crystal	symmetry	system	method	result
Ga2FeRu3	P4/mmm, No. 123	-	GGA-PBEsol	lattice parameter a 2.959 Å; lattice parameter c 8.919 Å
Ge4SSeTe2	R3m, No. 160	-	r²SCAN	lattice parameter a 4.027 Å; lattice parameter c 42.91 Å
SnHf2Se5Te	Cm, No. 8	-	HSE06+D3	lattice parameter a 14.66 Å; unit cell dimension b 3.805 Å; lattice parameter c 9.215 Å; mass density 6.736 g/cm3; average distance from each atom to its closest neighbor 2.660 Å; angle between the a and c axes of the conventional cell 106.8 degrees
Li2O	Fm-3m	P substituting for Li, 1 in 32	GGA-PBEsol	lattice parameter a 4.678 Å; relative variation of the volume per atom 5.871 %
MgYSn2	I4/mmm	-	r²SCAN	lattice parameter a 4.559 Å; lattice parameter c 9.440 Å; mass density 5.935 g/cm3; average distance from each atom to its closest neighbor 3.224 Å; minimum atomic pair distance r_min 3.224 Å
VCr2AlB4	Pmmm	-	r²SCAN	lattice parameter a 2.936 Å; unit cell dimension b 2.944 Å; lattice parameter c 8.064 Å
AlCo2Zr	Fm-3m, No. 225	Pb_Al, 1 out of 8	r²SCAN	lattice parameter a 6.086 Å; average nearest-neighbor distance at the 8-coordinate dopant site 2.715 Å; relative variation of the volume per atom 2.075 %
Nb3TaP4	Cm, No. 8	-	r²SCAN	lattice parameter a 11.92 Å; unit cell dimension b 3.330 Å; lattice parameter c 6.671 Å